Computed values

formula & symmetry & case & theory & result \\
\hline
Hg4Ag4Pd & I4/mmm & - & MACE-MPA-0 (machine-learned potential) & bulk modulus 68 GPa \\
Zr3Pt3ZnAl2 & Amm2 & (010) surface, 12.2 Å film & r2SCAN & surface energy 2.14 J/m2 \\